Computed values

Hf-doped wurtzite Al0.75Sc0.25N with Hf on 6.25% of cation sites and charge-compensating vacancies on 2.08% of cation sites, (0001) film, +1% epitaxial strain, one Al32Sc12Hf3N48 SQS supercell by DFT (LDA) (remark: the same calculation in r2SCAN+rVV10 missed its lab check) → optical permittivity perpendicular to c 5.40, optical permittivity along c 5.81